DFT results

| crystal | space group | system | method | remark | result |
|---|---|---|---|---|---|
| Sc4Cr5MoO24 | P21212 | - | r2SCAN+rVV10 | - | density 2.81 g/cm³; energy above competing phases 0 meV/atom; cohesive energy 5.70 eV/atom |
| tetragonal Rb$_4$CrSe$_4$ | No. 137 | (100) face | r2SCAN+rVV10 | - | surface energy 0.3 J/m² |
| orthorhombic Rb$_7$BaSbTe$_3$ | No. 71 | - | hybrid DFT (HSE06) | - | computed least direct gap 1.43 eV; computed band gap with spin-orbit coupling 1.32 eV |
| monoclinic GdMg$_{11}$FeSi$_{11}$O$_{36}$ | No. 6 | - | hybrid DFT (HSE06) | - | computed band gap 3.5 eV |
| monoclinic Ca$_3$CoHfO$_6$ | No. 15 | - | r2SCAN+U+rVV10 | - | volume 13 Å³ per atom |
| hexagonal CaHg$_2$O$_2$ | No. 194 | - | hybrid DFT (HSE06) | - | computed band gap 2.2 eV |
| tetragonal Fe$_5$Pt$_4$Au | No. 129 | - | DFT (r2SCAN) | - | energy of formation -0.3 eV per atom |
| orthorhombic Mg$_{12}$O$_{11}$(O$_2$) | No. 67 | - | DFT (r2SCAN) | - | density 3.53 g/cm³; energy above competing phases 71 meV/atom; cohesive energy 5.08 eV/atom |
| tetragonal CoThN | No. 131 | - | DFT (r2SCAN) | - | largest atomic moment 1.22 μB; magnetisation 0.00 T; size of the spin polarisation at Fermi level 0.00 %; lead of parallel spins over the best other order -78 meV per magnetic atom |
| LaYO3 | R-3 | gap: HSE06, wavelength: 589, thickness: 500 | r2SCAN with independent particles and HSE06's gap | - | spread of the onset of absorption between polarisations 0.04 eV; absorption coefficient at 589 nm 0.00 per μm; limiting solar efficiency of a film 500 nm thick 0.0 %; electronic permittivity by independent particles 3.70; Abbe number 39.7 |
| Ir2CuB | P63/mmc | - | DFT (r2SCAN) | - | density 16.02 g/cm³; cohesive energy 6.20 eV/atom; states at Fermi level 0.382 per eV per atom |
| orthorhombic HfW$_2$N$_4$ | No. 58 | (011) face | DFT (r2SCAN) | - | surface energy 2.6 J/m² |
| orthorhombic Pt$_3$AsTe$_2$ | No. 63 | - | DFT (r2SCAN) | - | density 12.02 g/cm³; energy above competing phases 199 meV/atom; cohesive energy 4.28 eV/atom; states at Fermi level 0.52 per eV per atom |
| ThCu4Au | F-43m | interstitial He | DFT (r2SCAN) | in a cell of 24 atoms | binding energy of one added He atom -3.15 eV; volume that one added He atom takes up 10.4 Å³ |
| tetragonal SrAgCuGeS$_4$ | No. 82 | - | HSE06+D3 | - | computed band gap 1.9 eV |
| Cd3Al7B12 | P-6m2 | - | DFT (r2SCAN) | - | states at Fermi level 0.157 per eV per atom |